Compound  Symmetry  Theory  Result
triclinic Cs4Mo3O20U3  P1  r2SCAN shifted to the HSE06 gap + SOC  RI at 589 nm (23° from the c axis) 1.88; refractive index at 589 nm for light polarized at 24° to b 1.89; refractive index at 589 nm in a direction 27° from the a axis 1.92
orthorhombic Al2Ba3N4  Pnna  r2SCAN shifted to the HSE06 gap  refractive index n along [100] at λ = 589 nm 2.50; refractive index along the b axis at 589 nm 2.48; refractive index at 589 nm for light polarized along c 2.54
RbV2SbO8  C2/m  r2SCAN shifted to the HSE06 gap  refractive index at 589 nm for light polarized almost perpendicular to the bc plane 1.83; refractive index along the b axis at 589 nm 1.84; RI at 589 nm (8° from the c axis) 1.94
berthierite (FeSb2S4)  Pnma  r2SCAN shifted to the HSE06 gap  refractive index n along [100] at λ = 589 nm 3.69; refractive index along the b axis at 589 nm 3.60; refractive index at 589 nm for light polarized along c 3.32
Li5Ni4AlO10  P1  r2SCAN+U shifted to the HSE06 gap  refractive index at 589 nm for light polarized at 34° to b 2.26; refractive index at 589 nm in a direction 25° from the a axis 2.54; RI at 589 nm (29° from the c axis) 2.75
Tl2NpTa3O12  R-3m  r2SCAN shifted to the HSE06 gap + SOC  ordinary refractive index at 589 nm 2.24; refractive index at 589 nm for light polarized along c 2.28
monoclinic Cl6CuU  Cm  r2SCAN+rVV10 shifted to the HSE06 gap  refractive index along the b axis at 589 nm 2.00; RI at 589 nm (38° from the c axis) 2.30; refractive index at 589 nm in a direction 41° from the a axis 2.55
monoclinic BiLuO4  P2/c  r2SCAN shifted to the HSE06 gap  refractive index along the b axis at 589 nm 2.60; RI at 589 nm (17° from the c axis) 2.61; refractive index at 589 nm in a direction 15° from the a axis 2.83
monoclinic O3PdS  P2_1/m  r2SCAN+rVV10 shifted to the HSE06 gap  RI at 589 nm (29° from the c axis) 1.97; refractive index at 589 nm in a direction 23° from the a axis 2.29; refractive index along the b axis at 589 nm 2.36
TmMoO4  C2/c  r2SCAN+U shifted to the HSE06 gap  refractive index at 589 nm for light polarized at 13° to b 2.32; refractive index at 589 nm in a direction 47° from the a axis 2.33; RI at 589 nm (5° from the c axis) 2.49
monoclinic MoNa2O12Te4  C2/c  r2SCAN shifted to the HSE06 gap  refractive index along the b axis at 589 nm 2.12; refractive index at 589 nm in a direction 11° from the a axis 2.18; RI at 589 nm (25° from the c axis) 2.26
CeHCl5  C2/c  r2SCAN+rVV10 shifted to the HSE06 gap  refractive index at 589 nm for light polarized almost perpendicular to the bc plane 1.86; refractive index along the b axis at 589 nm 2.01; RI at 589 nm (3° from the c axis) 2.13
triclinic FSe2  P1  r2SCAN+rVV10 shifted to the HSE06 gap  RI at 589 nm (30° from the c axis) 2.38; refractive index at 589 nm for light polarized almost perpendicular to the bc plane 2.88; refractive index at 589 nm for light polarized at 53° to b 4.66
hexagonal H3LaO12S3  P6_3  r2SCAN shifted to the HSE06 gap  ordinary refractive index at 589 nm 1.57; refractive index at 589 nm for light polarized along c 1.58
triclinic NaO8PrSe2  P-1  r2SCAN shifted to the HSE06 gap  RI at 589 nm (21° from the c axis) 1.73; refractive index at 589 nm for light polarized at 7° to b 1.73; refractive index at 589 nm in a direction 15° from the a axis 1.79
Ba3MgTaNbO9  P3m1  r2SCAN shifted to the HSE06 gap  ordinary refractive index at 589 nm 2.12; refractive index at 589 nm for light polarized along c 2.10